Within rev-vdW-DF2, an ordered monolayer of the amine C8H19N (R-NH2 → RNH2*, R = octyl) on bare Au(111) substrate (5.49 molecules per nm², 2 per cell) (remark: without the herringbone reconstruction; not every molecule is bonded to the surface) is found to have a tail gauche bond count of 0 per cell, an average number of bonds formed with the substrate of 0.5 per molecule and a N_ads–Au_surf bond distance of 2.37 Å.

An ordered monolayer of the sulfonic acid C12H26O3S (R-SO3H → RSO3* + H*, R = dodecyl, H* on a surface anion) on uncoated AlN(10-10) substrate (3.24 molecules per nm², 1 per cell) was studied in rev-vdW-DF2, where its tail gauche bond count equals 0 per cell, its average number of bonds formed with the substrate equals 2 per molecule and its avg. bond length, adsorbate O to substrate Al equals 1.89 Å.